At the r²SCAN+rVV10 level, hexagonal Ti2InN(0001) grown on hexagonal SrIn2P2(0001), fit 2 shows a minimum distance across the interface d_min of 2.60 Å and an interface dipole Δ of 0.584 eV. According to r²SCAN+rVV10, P42/mnm TaO2(110) on P43212 ZnP2(001) has a minimum distance across the interface d_min of 1.66 Å and an interface dipole Δ of -0.800 eV.